Relaxed structures from a DFT study of Sc(CH3NCH2)(N(CH3)2) adsorbed on Sc/Si-terminated ScSi(010) (axes c < a < b)

They can include metastable forms and reference structures, such as a clean host or a free molecule. Learned potentials proposed many of the starting structures, and made any amorphous part.

A slab (C4H11N2Sc33Si32, net moment 0.8 μB), relaxed in rev-vdW-DF2 with the first 32 atoms held:
82
Lattice="10.8048 0 0 -0.896 10.7675 0 0 0 25" pbc="T T F"
Sc 0.619 0.673 6
Sc 6.022 0.673 6
Sc 3.096 3.365 6
Sc 8.499 3.365 6
Sc 0.171 6.057 6
Sc 5.574 6.057 6
Sc 2.648 8.749 6
Sc 8.051 8.749 6
Si 3.321 0.673 6.562
Si 8.723 0.673 6.562
Si 0.395 3.365 6.562
Si 5.798 3.365 6.562
Si 2.873 6.057 6.562
Si 8.275 6.057 6.562
Si -0.053 8.749 6.562
Si 5.35 8.749 6.562
Si 4.559 2.019 8.182
Si 9.961 2.019 8.182
Si 1.634 4.711 8.182
Si 7.036 4.711 8.182
Si 4.111 7.403 8.182
Si 9.514 7.403 8.182
Si 1.186 10.095 8.182
Si 6.588 10.095 8.182
Sc 1.858 2.019 8.744
Sc 7.26 2.019 8.744
Sc 4.335 4.711 8.744
Sc 9.738 4.711 8.744
Sc 1.41 7.403 8.744
Sc 6.812 7.403 8.744
Sc 3.887 10.095 8.744
Sc 9.289 10.095 8.744
Sc 4.558 2.013 10.929
Sc 9.958 2.017 10.939
Sc 1.636 4.713 10.943
Sc 7.03 4.705 10.941
Sc 9.507 7.404 10.934
Sc 1.194 10.107 10.934
Sc 6.591 10.089 10.934
Sc 4.114 7.401 10.95
Si 1.854 2.024 11.498
Si 7.265 2.018 11.488
Si 4.334 4.716 11.507
Si 9.723 4.699 11.483
Si 1.423 7.42 11.481
Si 6.81 7.394 11.518
Si 3.89 10.086 11.493
Si 9.292 10.098 11.498
Si 0.14 6.08 13.023
Si 3.116 3.343 13.099
Si 8.507 3.352 13.14
Si 0.622 0.696 13.156
Si 6.028 0.668 13.152
Si 5.551 6.056 13.177
Si 2.66 8.746 13.164
Si 8.052 8.749 13.154
Sc 3.333 0.666 13.577
Sc 8.724 0.671 13.573
Sc 5.801 3.347 13.567
Sc -0.035 8.765 13.587
Sc 5.346 8.756 13.583
Sc 0.428 3.421 13.73
Sc 2.805 6.032 13.748
Sc 8.269 6.045 13.726
Sc 0.046 6.099 15.621
N 0.903 4.14 15.748
H 3.022 4.564 15.747
C 2.034 5.065 15.869
N 8.728 5.955 15.976
H 8.053 3.957 16.062
H 9.457 7.906 16.457
C 7.928 4.904 16.61
H 6.846 5.154 16.63
H 7.718 7.76 16.619
H 10.569 2.65 16.729
C 8.655 7.187 16.767
C 0.66 3.273 16.898
H 2.067 5.518 16.903
H 1.517 2.598 17.087
H 8.238 4.734 17.662
H 0.494 3.853 17.833
H 8.765 6.99 17.855

A slab (C4H11N2Sc33Si32, net moment 0.9 μB), relaxed in rev-vdW-DF2 with the first 32 atoms held:
82
Lattice="10.8048 0 0 -0.896 10.7675 0 0 0 25" pbc="T T F"
Sc 0.619 0.673 6
Sc 6.022 0.673 6
Sc 3.096 3.365 6
Sc 8.499 3.365 6
Sc 0.171 6.057 6
Sc 5.574 6.057 6
Sc 2.648 8.749 6
Sc 8.051 8.749 6
Si 3.321 0.673 6.562
Si 8.723 0.673 6.562
Si 0.395 3.365 6.562
Si 5.798 3.365 6.562
Si 2.873 6.057 6.562
Si 8.275 6.057 6.562
Si -0.053 8.749 6.562
Si 5.35 8.749 6.562
Si 4.559 2.019 8.182
Si 9.961 2.019 8.182
Si 1.634 4.711 8.182
Si 7.036 4.711 8.182
Si 4.111 7.403 8.182
Si 9.514 7.403 8.182
Si 1.186 10.095 8.182
Si 6.588 10.095 8.182
Sc 1.858 2.019 8.744
Sc 7.26 2.019 8.744
Sc 4.335 4.711 8.744
Sc 9.738 4.711 8.744
Sc 1.41 7.403 8.744
Sc 6.812 7.403 8.744
Sc 3.887 10.095 8.744
Sc 9.289 10.095 8.744
Sc 4.567 2.03 10.937
Sc 9.964 2.017 10.932
Sc 1.63 4.708 10.94
Sc 7.036 4.705 10.929
Sc 4.112 7.404 10.943
Sc 9.51 7.399 10.943
Sc 1.18 10.095 10.934
Sc 6.591 10.093 10.95
Si 1.859 2.021 11.496
Si 7.263 2.01 11.495
Si 4.332 4.715 11.499
Si 9.743 4.713 11.492
Si 1.395 7.388 11.476
Si 6.813 7.409 11.504
Si 3.902 10.111 11.485
Si 9.287 10.086 11.518
Si 2.617 8.766 13.013
Si 0.62 0.677 13.144
Si 5.601 6.041 13.096
Si 0.181 6.05 13.146
Si 6.033 0.666 13.171
Si 3.097 3.385 13.155
Si 8.505 3.361 13.153
Si 8.031 8.746 13.174
Sc 3.333 0.683 13.596
Sc 8.722 0.682 13.583
Sc 0.397 3.366 13.575
Sc 5.81 3.359 13.578
Sc 8.28 6.041 13.573
Sc 2.893 6.104 13.702
Sc -0.058 8.741 13.746
Sc 5.283 8.707 13.774
H 4.251 5.942 15.559
Sc 2.527 8.769 15.603
N 4.565 8.068 15.791
C 3.709 6.88 15.856
N 0.378 8.693 16.021
H 0.277 6.577 16.195
H 1.127 0.027 16.317
H 9.525 7.403 16.483
C -0.178 7.477 16.632
H 9.505 9.919 16.575
C -0.198 9.859 16.709
H 6.088 9.147 16.794
H 3.353 6.682 16.9
H 6.281 7.369 16.857
C 5.539 8.192 16.875
H -0.013 7.462 17.73
H -0.013 9.817 17.803
H 5.053 8.167 17.873

A slab (C4H11N2Sc33Si32, net moment 0.9 μB), relaxed in rev-vdW-DF2 with the first 32 atoms held:
82
Lattice="10.8048 0 0 -0.896 10.7675 0 0 0 25" pbc="T T F"
Sc 0.619 0.673 6
Sc 6.022 0.673 6
Sc 3.096 3.365 6
Sc 8.499 3.365 6
Sc 0.171 6.057 6
Sc 5.574 6.057 6
Sc 2.648 8.749 6
Sc 8.051 8.749 6
Si 3.321 0.673 6.562
Si 8.723 0.673 6.562
Si 0.395 3.365 6.562
Si 5.798 3.365 6.562
Si 2.873 6.057 6.562
Si 8.275 6.057 6.562
Si -0.053 8.749 6.562
Si 5.35 8.749 6.562
Si 4.559 2.019 8.182
Si 9.961 2.019 8.182
Si 1.634 4.711 8.182
Si 7.036 4.711 8.182
Si 4.111 7.403 8.182
Si 9.514 7.403 8.182
Si 1.186 10.095 8.182
Si 6.588 10.095 8.182
Sc 1.858 2.019 8.744
Sc 7.26 2.019 8.744
Sc 4.335 4.711 8.744
Sc 9.738 4.711 8.744
Sc 1.41 7.403 8.744
Sc 6.812 7.403 8.744
Sc 3.887 10.095 8.744
Sc 9.289 10.095 8.744
Sc 4.533 2.02 10.934
Sc 9.944 2.006 10.924
Sc 1.645 4.719 10.937
Sc 7.034 4.706 10.935
Sc 4.135 7.404 10.948
Sc 9.521 7.404 10.94
Sc 1.182 10.114 10.943
Sc 6.587 10.075 10.934
Si 1.836 2.038 11.514
Si 7.242 2.007 11.458
Si 4.339 4.715 11.521
Si 9.735 4.699 11.501
Si 1.441 7.428 11.461
Si 6.833 7.384 11.525
Si 3.882 10.09 11.496
Si 9.284 10.095 11.506
Si 0.213 6.089 13.021
Si 6.015 0.671 13.145
Si 8.459 3.323 13.076
Si 0.602 0.708 13.164
Si 3.069 3.367 13.152
Si 5.614 6.047 13.184
Si 8.057 8.728 13.166
Si 2.654 8.757 13.155
Sc 3.32 0.673 13.575
Sc 8.705 0.663 13.57
Sc 5.79 3.342 13.568
Sc -0.054 8.77 13.599
Sc 5.354 8.758 13.575
Sc 2.898 6.072 13.726
Sc 0.305 3.436 13.753
Sc 8.373 6.009 13.772
H 8.323 4.426 15.599
Sc 0.303 6.181 15.625
N 10.457 4.121 15.739
C 9.264 4.953 15.893
N 2.434 5.997 15.952
H 3.149 4.019 16.132
H 1.649 7.952 16.345
H 3.381 7.856 16.544
H 0.933 2.734 16.703
C 3.221 4.982 16.659
H 4.295 5.256 16.72
C 2.459 7.258 16.697
C 0.001 3.296 16.895
H 9.115 5.249 16.965
H 10.007 2.566 17.127
H 2.861 4.84 17.699
H 0.162 3.898 17.817
H 2.34 7.1 17.79

A slab (C4H11N2Sc33Si32, net moment 0.8 μB), relaxed in rev-vdW-DF2 with the first 32 atoms held:
82
Lattice="10.8048 0 0 -0.896 10.7675 0 0 0 25" pbc="T T F"
Sc 0.619 0.673 6
Sc 6.022 0.673 6
Sc 3.096 3.365 6
Sc 8.499 3.365 6
Sc 0.171 6.057 6
Sc 5.574 6.057 6
Sc 2.648 8.749 6
Sc 8.051 8.749 6
Si 3.321 0.673 6.562
Si 8.723 0.673 6.562
Si 0.395 3.365 6.562
Si 5.798 3.365 6.562
Si 2.873 6.057 6.562
Si 8.275 6.057 6.562
Si -0.053 8.749 6.562
Si 5.35 8.749 6.562
Si 4.559 2.019 8.182
Si 9.961 2.019 8.182
Si 1.634 4.711 8.182
Si 7.036 4.711 8.182
Si 4.111 7.403 8.182
Si 9.514 7.403 8.182
Si 1.186 10.095 8.182
Si 6.588 10.095 8.182
Sc 1.858 2.019 8.744
Sc 7.26 2.019 8.744
Sc 4.335 4.711 8.744
Sc 9.738 4.711 8.744
Sc 1.41 7.403 8.744
Sc 6.812 7.403 8.744
Sc 3.887 10.095 8.744
Sc 9.289 10.095 8.744
Sc 4.555 2.021 10.928
Sc 9.951 2.011 10.938
Sc 1.639 4.707 10.941
Sc 7.046 4.715 10.937
Sc 4.115 7.411 10.94
Sc 9.517 7.398 10.945
Sc 1.178 10.089 10.939
Sc 6.58 10.1 10.932
Si 1.852 2.018 11.505
Si 7.258 2.025 11.493
Si 4.338 4.713 11.508
Si 9.745 4.696 11.495
Si 1.421 7.401 11.497
Si 6.811 7.406 11.492
Si 3.877 10.095 11.491
Si 9.284 10.093 11.499
Si 3.102 3.36 13.127
Si 0.176 6.052 13.1
Si 5.592 6.057 13.142
Si 2.631 8.77 13.142
Si 8.032 8.759 13.143
Si 0.611 0.669 13.153
Si 6.012 0.674 13.153
Si 8.489 3.37 13.152
Sc 3.319 0.673 13.575
Sc 8.708 0.674 13.575
Sc 5.8 3.36 13.573
Sc 8.294 6.086 13.604
Sc -0.083 8.726 13.617
Sc 5.334 8.75 13.584
Sc 0.384 3.358 13.732
Sc 2.887 6.081 13.719
H 3.308 7.094 15.609
Sc 0.439 5.92 15.791
N 0.351 3.758 15.927
C 2.703 6.195 15.99
H 2.328 3.046 16.128
H 3.452 5.387 16.202
H 9.271 4.675 16.341
H 9.247 2.938 16.539
C 1.368 2.999 16.666
C 9.908 3.815 16.686
H 1.087 1.933 16.777
N 1.836 6.493 17.069
H 1.526 3.416 17.681
H 10.089 3.93 17.774
C 2.403 6.646 18.386
H 3.042 7.548 18.455
H 3.041 5.779 18.658
H 1.607 6.74 19.141
